DFT results

[r²SCAN] ordered Ge0.8Sn0.1Si0.1 (space group Cm): mean nearest-neighbour (NN) distance of silicon for a coordination number of 4 = 2.466 Å, mean nearest-neighbour (NN) distance of tin for a coordination number of 4 = 2.599 Å
[r²SCAN] Ge1 O12 Si3 Zn4 (space group Cm): mean nearest-neighbour (NN) distance of silicon for a coordination number of 4 = 1.629 Å, mean nearest-neighbour (NN) distance of germanium for a coordination number of 4 = 1.742 Å
[r²SCAN] Ga8 Ge1 O4 Si3 (space group C2): mean nearest-neighbour (NN) distance of silicon for a coordination number of 4 = 2.367 Å, mean nearest-neighbour (NN) distance of germanium for a coordination number of 4 = 2.396 Å
[r²SCAN] Ge2 Si1 (space group C2221): mean nearest-neighbour (NN) distance of silicon for a coordination number of 4 = 2.434 Å
[r²SCAN] Cu4 Ge1 Ni2 O10 Si1 (space group Cm): mean nearest-neighbour (NN) distance of silicon for a coordination number of 4 = 1.643 Å, mean nearest-neighbour (NN) distance of germanium for a coordination number of 4 = 1.759 Å
[HSE06] SiGeC2 (space group Cm): mean nearest-neighbour (NN) distance of silicon for a coordination number of 4 = 1.893 Å, mean nearest-neighbour (NN) distance of germanium for a coordination number of 4 = 1.965 Å
[r²SCAN] C3 O8 Si1 (space group C2): mean nearest-neighbour (NN) distance of silicon for a coordination number of 4 = 1.637 Å, mean nearest-neighbour (NN) distance of carbon for a coordination number of 4 = 1.396 Å
[r²SCAN] SiGe3C4 (space group Cm): mean nearest-neighbour (NN) distance of silicon for a coordination number of 4 = 1.910 Å, mean nearest-neighbour (NN) distance of germanium for a coordination number of 4 = 1.971 Å